DFT results

Formula & Case & Theory & Remark & IAO partial charge on Si in the ground state [e] \\
\hline
SiO2 on Si(001) under 1.5% biaxial compression & Si atom (bonded to 4 O at 1.61 to 1.62 Å; bonded to the added O; 4.7 Å into the amorphous SiO2 from the interface) at interstitial O (charge -1; spin moment 1 μB; 4.1 Å into the amorphous SiO2 from the interface) in a stack & HSE & one small model of the interface; includes a wider rearrangement of the stack; atoms move off their sites; a lower structure may be missing & 1.84 \\
amorphous SiO2 on amorphous InGaZnO4 & Si atom (bonded to 3 O at 1.62 to 1.65 Å and 1 Si at 2.39 Å; 1.3 Å from the defect's centre; 3.8 Å into the amorphous SiO2 from the interface) at an O vacancy (charge 0; 3.2 Å into the amorphous SiO2 from the interface) in a stack & HSE & one small model of the interface & 1.40 \\
HfO$_2$ film on the Si(001) substrate & Si atom (bonded to 4 Si at 2.41 to 2.54 Å; 0.8 Å from the defect's centre; 4.0 Å into the Si from the interface) at a Si vacancy (charge -1; spin moment 1 μB; 4.6 Å into the Si from the interface) in a stack & HSE & one small model of the interface; atoms move off their sites & 0.07 \\
HfO2/SiO2 on Si(001) & Si atom (bonded to 3 O at 1.61 to 1.62 Å and 1 Si at 2.35 Å; bonded to the added O; 0.1 Å into the Si from the Si/SiO2 interface at the channel's upper face) at interstitial O (charge 0; 1.4 Å into the amorphous SiO2 from the Si/SiO2 interface at the channel's upper face) in a stack & HSE & one small model of the interface; atoms move off their sites & 1.48 \\
monoclinic HfO$_2$(001)/amorphous SiO$_2$ stack & Si atom (bonded to 1 H at 1.46 Å and 3 O at 1.60 to 1.66 Å; bonded to the added H; 1.4 Å into the amorphous SiO2 from the interface) at interstitial H (charge -1; 1.5 Å into the amorphous SiO2 from the interface) in a stack & HSE & one small model of the interface; atoms move off their sites & 1.55 \\